Al5P4As [R-3m] | LAK | density of states within about 0.2 eV of the Fermi energy 0.229 states/eV per atom
Ti$_6$O [P$\bar{3}$1m] | WC | density of states within about 0.2 eV of the Fermi energy 0.777 states/eV per atom
MnB [Cmcm], -1.6% biaxial strain in the (010) plane | DFT-LDA | density of states within about 0.2 eV of the Fermi energy 0.533 states/eV per atom | mean Fermi speed 3.044 10⁵ m/s | spin polarization near the Fermi level 12.35 %
Ti$_3$Ag [Pm$\bar{3}$m] | r²SCAN+rVV10 | density of states within about 0.2 eV of the Fermi energy 1.710 states/eV per atom | mean Fermi speed 1.627 10⁵ m/s
Mn2SiGe [P21], -0.8% biaxial strain in the (001) plane | GGA-PBEsol | density of states within about 0.2 eV of the Fermi energy 0.679 states/eV per atom | spin polarization near the Fermi level -42.49 % | largest on-site spin moment 1.072 Bohr magnetons | strain energy per atom 2.156 meV atom⁻¹ | average in-plane stress (tensile positive) -3.579 GPa
Sr$_4$RhAg$_3$ [R$\bar{3}$m] | HSE | density of states within about 0.2 eV of the Fermi energy 0.457 states/eV per atom
Hf$_2$V$_3$Rh [R$\bar{3}$m], -1% biaxial strain in the (0001) plane | GGA-PBEsol | density of states within about 0.2 eV of the Fermi energy 0.735 states/eV per atom | strain energy per atom 2.365 meV atom⁻¹ | average in-plane stress (tensile positive) -2.368 GPa
NbAu$_2$Co [P4/mmm] | DFT-LDA | density of states within about 0.2 eV of the Fermi energy 1.543 states/eV per atom | mean Fermi speed 1.893 10⁵ m/s | spin polarization near the Fermi level 24.64 % | largest on-site spin moment 0.863 Bohr magnetons
Ir$_8$Ni [I4/mmm], at 5 GPa | r²SCAN | density of states within about 0.2 eV of the Fermi energy 1.050 states/eV per atom
ScS$_4$ [P4/mcc] | OFR2 (remark: doubtful) | density of states within about 0.2 eV of the Fermi energy 0.287 states/eV per atom
Pb$_2$ZnSeTe$_2$ [I4/mmm] | DFT-LDA | density of states within about 0.2 eV of the Fermi energy 0.144 states/eV per atom
HfMnCoRh [F$\bar{4}$3m] | PBEsol+SOC | density of states within about 0.2 eV of the Fermi energy 0.505 states/eV per atom | largest on-site spin moment 3.587 Bohr magnetons | max. abs. orbital moment on a single atom 0.053 Bohr magnetons